Calculated properties

Within PBEsol ΔSCF on HSE06 geometries, a Si atom (bonded to 2 O at 1.64 to 1.65 Å and 2 Si at 2.32 to 2.34 Å; 0.7 Å from the defect's centre; 0.9 Å into the Si from the interface) at a regular Si-Si bond with added H (charge 0; spin moment 1 μB; 0.5 Å into the Si from the interface) in a stack of SiO2 on Si(001) (model 3) (remark: atoms' shifts narrowly missed their lab check; one small model of the interface; the mean of any spin-split line; the passivant doesn't stay bonded at the defect; the named bond stays whole, and another breaks; the frozen core made Si's shifts 12% too large in test molecules) is found to have a Si 2p CLS vs. the same atom with the defect absent of 0.07 eV. A Si atom (bonded to 1 F at 1.60 Å and 3 C at 1.87 to 1.89 Å; bonded to the added F; 0.7 Å into the 4H-SiC from the interface at the Si face (0001) of 4H-SiC) at a Si dangling bond (backed by three C) with added F (charge 0; 0.1 Å into the amorphous SiO2 from the interface at the Si face (0001) of 4H-SiC) in a stack of SiO2 on 4H-SiC(0001) and (000-1) (model 3) was studied in HSE06 ΔSCF (remark: atoms' shifts narrowly missed their lab check; one small model of the interface; the frozen core made Si's shifts 12% too large in test molecules), where its Si 2p CLS vs. the same atom with the defect absent equals 0.88 eV. Within PBEsol ΔSCF on r2SCAN geometries, Al at a substitutional site adjacent to N at a substitutional site in silicon (charge 0, atom: Si with 1 N at 1.97 Å and 3 Si at 2.39 to 2.42 Å, 2.0 Å from the defect) (remark: such values missed their lab check; one k-point can split like atoms by about 0.3 eV; the frozen core may make Si's shifts 10 to 20% too large) is found to have a binding-energy shift of the Si 2p photoemission peak from its position in the defect-free material of 1.07 eV.